Nb4Si3GeSe4 (space group No. 121); optB88-vdW; E_form: -0.56 eV per atom
barium indium arsenide Ba3In2As4 (space group No. 15); DFT (LDA) (remark: doubtful: it includes the strain energy of another functional's geometry); E_form: -0.85 eV per atom
MoRh3Al2 (space group P4/mmm); DFT-r2SCAN; E_form: -0.81 eV per atom
yttrium palladium zinc germanide YPdZnGe2 (space group No. 119); DFT-PBEsol; E_form: -0.70 eV per atom